Simulation summary

compound; case; functional; remark; result
hydroxylated wz-ZnO(101̄0) surface bearing 3.0 terminal and 3.0 bridging OH plus 3.0 H₂O per nm²; reaction O-H* + SiH3(NiPr2) → O-SiH3* + HNiPr2 (first ligand exchange), 1.34 nm² surface cell; r2SCAN+rVV10; "this method missed its lab check on barriers; a higher saddle may lie on the way; a lower path may exist; the saddle covers only a later part of the step; the saddle may be that of another motion"; "transition-state energy relative to an intermediate 0.24 eV; ΔE‡ measured from the infinitely separated reactants -0.57 eV"
monolayer of MoS2, then modified (added F: 2.9 per nm²); recoil ejection of F from the surface, kick along the outward normal to the F atom, which has 1 F-Mo bond to the surface and is outermost, 1.40 nm² cell at 0 K; r2SCAN; on a coarse k-mesh that may miss the band edges; calculated pre-recoil slab bandgap 0.33 eV
baddeleyite-type hafnium dioxide; point defect Pd_Hf, charge +1, spin 1/2, about C1 symmetry, nucleus: O with 3 Hf at 2.03 to 2.16 Å, 2.94 Å from the atom with the most spin; HSE06; -; Np↑ − Np↓ in the atom's PAW sphere 0.024 electrons
CH3CHOH adsorbed on Mo(110) precovered with 1.1 PhMe per nm²; 1.75 nm² cell; rev-vdW-DF2; this method missed its lab check on clean surfaces; E_f [CH₄(g)/H₂O(g)/H₂(g) reference] 1.05 eV
polar o-Hf₀.₅Zr₀.₅O₂ co-doped with cation-site Y (12.5%) and anion-site F (6.25%); cell relaxed to zero stress, single Hf₁₄Zr₁₄Y₄O₆₀F₄ SQS, all units switched together via the tetragonal structure; r2SCAN; "not checked against measurements; the tetragonal structure is distorted"; "polarisation switching barrier 51.5 meV per formula unit; energy offset of the reversed-polarization state from the starting state, without dopant migration 3.4 meV per formula unit; spontaneous polarisation along c, taken as half the switched charge 45.3 μC/cm2"
w-aluminium nitride; point defect Li_Al, net spin moment: 3 μB for charge +1, 2 μB for charge 0, metastable defect configuration for charge 0; HSE06; the spin is unsure; "mass-weighted atomic displacement between the relaxed +1 and 0 charge states 1.26 amu^½ Å; largest atom displacement on changing charge state, +1/0 0.19 Å"
Nb₂O₅ in the amorphous state; reaction Nb-O + CH3OH → Nb-OCH3 + H-O of one molecule with one Nb-O bond, single typical site: bond length 2.05 Å, Nb under attack with 7 O neighbors, departing O with 2 Nb neighbors and a bond angle of 110°; PBE0-D3(BJ) on r2SCAN+rVV10 geometries; "the same calculation in r2SCAN+rVV10 missed its lab check on reaction energies; a learned potential made the glass; other bonds change too; the search is unsure in glasses with a metal; the attacked bond doesn't fully break"; reaction energy relative to the gas-phase molecule and the pristine glass (negative = exothermic) 0.36 eV
antipolar Pbca Hf₀.₅Zr₀.₅O₂ (100) slab in vacuum (2 cation layers); indices defined for lattice constants 10.0, 5.2, 5.1 Å, hafnium and zirconium occupying alternate planes, nothing adsorbed; LDA on r2SCAN+rVV10 geometries; "not checked against measurements; it may have no barrier to the lower form; only metastable"; "E_surf (mean of both faces) 1.88 J m⁻²; relative energy with the bulk monoclinic (P21/c) phase set to zero 1586.5 meV per cation; magnitude of the vacuum-level step across the film 0.00 eV"